Simulation summary

W (110), bare, reaction Hf(OtBu)4 → Hf(OtBu)3* + OtBu* (Hf(OtBu)4 = tetrakis(tert-butoxo)hafnium) at a full inhibitor layer of 3-hexyne (bound by hexyne → C6H9* + ½ H2; 3.4 per nm²), less one molecule per cell,, 1.48 nm² supercell, gas pressure 10 Pa by transition-state theory on rev-vdW-DF2//r²SCAN+rVV10 (remark: not checked against measurements; its electronic state is in doubt; the product can fall back, so it assumes a further step that takes 1 s; with estimated vibrations) -> lg(r<sub>net</sub> / s⁻¹) per site, competing pathways excluded, T = 150 °C -31.3, lg(r<sub>net</sub> / s⁻¹) per site, competing pathways excluded, T = 250 °C -29.4, lg(r<sub>net</sub> / s⁻¹) per site, competing pathways excluded, T = 350 °C -28.2
bare Ru(0001), reaction [C4H11O3P]* + Ru(PhEt)(Et-chd) → [C4H11O3P]Ru(PhEt)* + Et-chd (Ru(PhEt)(Et-chd) = (1-ethyl-1,4-cyclohexadiene)(ethylbenzene)ruthenium) at a full inhibitor layer of butylphosphonic acid (bound by BuPO3H2 → PC4H10O3* + ½ H2; 5.7 per nm²), 1.57 nm² cell, gas at 10 Pa by transition-state theory on r²SCAN+rVV10 (remark: not checked against measurements; crowded by its periodic images; from a constrained structure, not a true saddle; its electronic state is in doubt; the final products' energy is unknown; the reference layer relaxed to a lower form; with estimated vibrations) -> lg(r<sub>net</sub> / s⁻¹) per site, competing pathways excluded, T = 150 °C -74.0, lg(r<sub>net</sub> / s⁻¹) per site, competing pathways excluded, T = 250 °C -59.9, lg(r<sub>net</sub> / s⁻¹) per site, competing pathways excluded, T = 350 °C -50.3
β-Si<sub>3</sub>N<sub>4</sub>(0001) with 6.0 × 10¹⁴ cm⁻² OH and 6.0 × 10¹⁴ cm⁻² NH, reaction C4H12NSi* + H2 → C4H13NSi + H* at a full inhibitor layer of bis(dimethylamino)dimethylsilane (bound by SiMe2(NMe2)2 + H* → SiC4H12N* + C2H7N; 2.0 per nm²), 1.50 nm² supercell, gas pressure 10 Pa by transition-state theory on ωB97M-V//r²SCAN+rVV10 (remark: r2SCAN+rVV10 missed its lab check on layers' densities and losses; the slab has a lower form) -> lg(r<sub>net</sub> / s⁻¹) per site, competing pathways excluded, T = 150 °C -29.3, lg(r<sub>net</sub> / s⁻¹) per site, competing pathways excluded, T = 250 °C -23.1, lg(r<sub>net</sub> / s⁻¹) per site, competing pathways excluded, T = 350 °C -19.0, lg(r<sub>net</sub> / s⁻¹) per site, competing pathways excluded, T = 450 °C -15.9
amorphous Al2O3 with 7.2 OH per nm², carrying the product of Mo(cht)(CO)3 → Mo(cht)(CO)2* + CO, reaction Mo(cht)(CO)2* + H2 → Mo(cht)(CO)2(H2) (which leaves the surface), 1.11 nm² supercell, gas pressure 10 Pa by transition-state theory on r²SCAN+rVV10 (remark: not checked against measurements; one patch of a glass that a learned potential made; the slab has a lower form) -> lg(r<sub>net</sub> / s⁻¹) per site, competing pathways excluded, T = 150 °C -8.0, lg(r<sub>net</sub> / s⁻¹) per site, competing pathways excluded, T = 250 °C -4.8, lg(r<sub>net</sub> / s⁻¹) per site, competing pathways excluded, T = 350 °C -2.9, lg(r<sub>net</sub> / s⁻¹) per site, competing pathways excluded, T = 450 °C -1.8
amorphous SiO2 with 4.1 OH per nm², reaction O-H* + Hf(MeCp)2Me(OMe) → O-Hf(MeCp)2Me* + MeOH (Hf(MeCp)2Me(OMe) = methoxo(methyl)bis(methylcyclopentadienyl)hafnium) at a full inhibitor layer of bis(dimethylamino)dimethylsilane (bound by SiMe2(NMe2)2 + H* → SiC4H12N* + C2H7N; 2.1 per nm²), 1.45 nm² cell, gas at 10 Pa by transition-state theory on HSE06-D3(BJ)//r²SCAN+rVV10 (remark: not checked against measurements; one patch of a glass that a learned potential made; the slab has a lower form; with estimated vibrations) -> lg(r<sub>net</sub> / s⁻¹) per site, competing pathways excluded, T = 150 °C -15.2, lg(r<sub>net</sub> / s⁻¹) per site, competing pathways excluded, T = 250 °C -13.4, lg(r<sub>net</sub> / s⁻¹) per site, competing pathways excluded, T = 350 °C -12.2
OH-terminated amorphous HfO<sub>2</sub> (6.7 OH nm⁻²), reaction O-H* + HfCp2Me2 → O-Hf(C5H5)Me2* + CpH (HfCp2Me2 = bis(cyclopentadienyl)dimethylhafnium) at a full inhibitor layer of acetic acid (bound by AcOH + OH* → C2H3O2* + H2O; 6.7 per nm²), less one molecule per cell,, 1.19 nm² supercell, gas pressure 10 Pa by transition-state theory on ωB97M-V//r²SCAN+rVV10 (remark: not checked against measurements; a surface atom is drawn up, over an unknown barrier; from a constrained structure, not a true saddle; one patch of a glass that a learned potential made; with estimated vibrations) -> lg(r<sub>net</sub> / s⁻¹) per site, competing pathways excluded, T = 150 °C -23.6, lg(r<sub>net</sub> / s⁻¹) per site, competing pathways excluded, T = 250 °C -19.6, lg(r<sub>net</sub> / s⁻¹) per site, competing pathways excluded, T = 350 °C -16.9